{"compound": "Sn2Ge2SeTe3", "space_group": "I4/mmm", "method": "TM", "theoretical energy band gap [eV]": 0.00}
{"compound": "Sc6GeC", "space_group": "P2/m", "method": "OFR2", "theoretical energy band gap [eV]": 0.00}
{"compound": "La2Ni4InSi3", "space_group": "P-4m2", "system": "-3% uniaxial strain along [100]", "method": "PBEsol+DMFT", "theoretical energy band gap [eV]": 0.00}
{"compound": "Sn6AuPd", "space_group": "R-3", "method": "rSCAN", "theoretical energy band gap [eV]": 0.00}
{"compound": "Co12MoTaTi2", "space_group": "Fmm2", "method": "PBEsol", "theoretical energy band gap [eV]": 0.00}
{"compound": "BaPt3Cu2", "space_group": "P6/mmm", "system": "+2.4% uniaxial strain along [0001]", "method": "r2SCAN", "theoretical energy band gap [eV]": 0.00}
{"compound": "C3FBrTe3", "space_group": "P21/c", "system": "at 4 GPa", "method": "r2SCAN", "theoretical energy band gap [eV]": 0.55}
{"compound": "rock-salt CdTe", "space_group": "Fm-3m", "method": "HSE06", "theoretical energy band gap [eV]": 0.00, "experiment": "CdTe (zincblende, F-43m): band gap 1.49 eV (298 K, direct)"}
{"compound": "Hf3PtS2Se6", "space_group": "P2/m", "method": "r²SCANh", "theoretical energy band gap [eV]": 0.94}
{"compound": "GaAl6NAs6", "space_group": "Cm", "system": "+1.2% uniaxial strain along [100]", "method": "PBEsol", "theoretical energy band gap [eV]": 0.17}
{"compound": "HgN6", "space_group": "P2_1/c", "method": "TPSSh", "theoretical energy band gap [eV]": 3.28}
{"compound": "C14H4Te12", "space_group": "P-1", "system": "on the lattice of C14H4Se12", "method": "LDA", "theoretical energy band gap [eV]": 0.00}